Calculated properties

crystal; symmetry; system; theory; calculated min. direct gap [eV]; lab value
TiO₂; P4₂/nmc, no. 137; on the lattice of HfO2; HSEsol; 3.492; unstrained TiO2 (anatase, I41/amd): smallest direct gap 3.5 eV